Computed values

[r²SCAN+rVV10] clean (0001)-oriented α-Al2O3 surface, surface Al atom (bonded to 3 O, and to Cl of the adsorbate; 0.4 Å above the adsorbate-free surface's top heavy atom; one of 2 alike) beside intact adsorbed AlMeCl2, coverage = 0.73/nm2: shortest Al–O bond = 1.71 Å, length of the longest aluminum–oxygen bond = 1.80 Å, d(Al–Cl_ads) = 2.26 Å